Simulation summary

## hexagonal AlYCO (space group P6_3mc)
HISS results
theoretical largest energy gap near the Fermi level: 2.598 eV
theoretical energy of the lowest unoccupied state relative to the highest occupied state: 2.598 eV

## tetragonal spinel GeCu2O4, Ga substitutional on Ge (Ga_Ge), 1 in 4
PBE0 results
theoretical largest energy gap near the Fermi level: 2.933 eV

## orthorhombic Rb4FrH5 (space group Immm), F substitutional on H (F_H) (site 1 of 3), 1 in 15
PBEsol results
theoretical largest energy gap near the Fermi level: 2.534 eV
theoretical energy of the lowest unoccupied state relative to the highest occupied state: 2.534 eV

## tetragonal CdBa2H6 (space group I4/mmm)
evGW@r²SCAN results
theoretical largest energy gap near the Fermi level: 2.515 eV
theoretical energy of the lowest unoccupied state relative to the highest occupied state: 2.515 eV